RPBE on r2SCAN geometries gives vacancy-mediated silver diffusion in TiN in Fm-3m (on Ti's site, paired with a vacancy of Ti) (remark: not checked against measurements; activation energies built on it missed their lab check) a migration barrier (in all three dimensions) of 3.06 eV and a top of the highest hop in which the guest moves (above the lowest guest-vacancy pair) of 0.44 eV.
RPBE predicts that adsorbed atomic Mo on the Al-terminated surface of (201)-oriented C2/m Al8Mo3 (top atoms shifted to the lowest form found in the cut's own cell, cell with β = 101°) (remark: the same calculation in r2SCAN missed its lab check on pure metals' adatoms; a lower form of the defect may exist; may not be converged with the cell's size; this form of the face wouldn't be stable in equilibrium) has a migration barrier (along [0-10]) of 0.95 eV and an activation energy of diffusion, formation plus migration (along [0-10], stoichiometric crystal at 300 °C) of 1.62 eV.